DFT results

HSE06+BSE predicts that the cadmium hafnium fluoride CdHfF$_6$ (P4/mmm) (P4/mmm order with 67% unlike pairs) has a median energy of optical excitations of 9.667 eV.
r²SCAN gives ordered Mg$_{0.5}$Zn$_{0.25}$Cd$_{0.25}$O (C2/m) (on the lattice of Mg2ZnGeO4) a median energy of optical excitations of 9.484 eV.
r2SCAN-L predicts that CH6N3O4Re (P-1) has a median energy of optical excitations of 7.742 eV.
rev-vdW-DF2 gives sulfur (S) (Cmcm) a median energy of optical excitations of 2.850 eV.
optPBE-vdW gives C2 N2 O1 (Cmce) a median energy of optical excitations of 8.236 eV.
HSE predicts that ordered In$_{0.25}$Ga$_{0.5}$Al$_{0.25}$Sb (Ama2) has a median energy of optical excitations of 3.749 eV.
r²SCAN gives HgMoO4 (P2/c) (remark: doubtful: two programs disagree under PBEsol) a median energy of optical excitations of 5.159 eV.
GGA-PBEsol predicts that strontium orthostannate (Sr$_2$SnO$_4$) (P4$_2$/ncm) (+1% uniaxial strain along [001]) has a median energy of optical excitations of 8.377 eV, an E$_{strain}$ of 0.630 meV/atom and an axial stress under uniaxial loading (tensile positive) of 1.482 GPa.
G0W0+BSE gives AuCuBi2O2S2 (P-4m2) (on the lattice of AgCuBi2O2S2) a median energy of optical excitations of 4.018 eV.
TASK gives Cs4Te3Se (Pm) a median energy of optical excitations of 6.874 eV.
HSE06+BSE predicts that bismuth indate (BiInO$_3$) (Pna2$_1$) (+2.25% biaxial strain in the (100) plane) has a median energy of optical excitations of 5.752 eV.
HSE06+BSE gives NiN4H6O4 (C2/m) a median energy of optical excitations of 7.862 eV.
mBJ gives KTlC2O6 (R-3) a median energy of optical excitations of 11.76 eV.
GGA-PBEsol predicts that the lutetium aluminum tantalum oxide LuAlTa$_2$O$_8$ (P2) has a median energy of optical excitations of 8.213 eV.
HSE06+BSE gives ordered Si$_{0.5}$Ge$_{0.5}$ (P-4m2) (+1.5% biaxial strain in the (100) plane) a median energy of optical excitations of 3.697 eV.
GGA-PBEsol gives the lanthanum lead zirconium oxide La$_2$PbZrO$_6$ (R3) a median energy of optical excitations of 6.728 eV.
GGA-PBEsol gives ordered CuBS$_{1.5}$Se$_{0.5}$ (Pc) (+1.5% uniaxial strain along [100]) a median energy of optical excitations of 4.924 eV, an E$_{strain}$ of 1.619 meV/atom and an axial stress under uniaxial loading (tensile positive) of 2.500 GPa.
r²SCAN gives the yttrium scandium indium nitride YScIn$_2$N$_4$ (I-4m2) a median energy of optical excitations of 5.402 eV.
HLE17 gives α-quartz silica (P3$_2$21) a median energy of optical excitations of 14.82 eV.
AK13 gives the indium tungsten nitride InWN$_3$ (Pmc2$_1$) (+2% biaxial strain in the (001) plane) a median energy of optical excitations of 4.133 eV.
r2SCAN+rVV10 predicts that 2H-tungsten ditelluride has a median energy of optical excitations of 3.620 eV.
TASK predicts that the rubidium silver zirconium selenide Rb$_2$Ag$_2$ZrSe$_4$ (C222) (at 1 GPa) has a median energy of optical excitations of 6.601 eV.
r²SCAN predicts that ordered Sc$_2$Si$_{1.5}$Ge$_{0.5}$O$_7$ (R-3m) has a median energy of optical excitations of 9.464 eV.
HSE gives magnesium titanate (MgTiO$_3$) (R-3c) a median energy of optical excitations of 8.157 eV.